Simulation summary

Task: estimate the hybrid DFT (HSE06) result for a neutral Zn interstitial in LaZnF5 in C2/c (28-atom cell).
Answer: computed maximum gap around the Fermi energy 4.451 eV and computed gap between the highest occupied and lowest unoccupied levels 4.451 eV

Q: What does DFT (r2SCAN) give for Mn2Fe3Co2 in C2/m?
A: The unit-cell edge length a is 16.96 Å, the lattice constant b is 4.039 Å, the c is 2.530 Å, the density ρ is 7.647 g/cc, the ⟨d_NN⟩ is 2.451 Å and the angle between the a and c axes of the conventional cell is 97.80 °.

Q: What does r2SCAN+rVV10 give for Zn(Co) in tetragonal Fe₂CoPd₉ in No. 123 (site fraction 1/4)?
A: The ΔE_sub is -1.54 eV.

Task: estimate the DFT (r2SCAN) result for Ir substituting for Ta (3-fold site) in Ba5Ta4O15 in P-3m1 (1 in 4).
Answer: cell spin magnetic moment 2 Bohr magnetons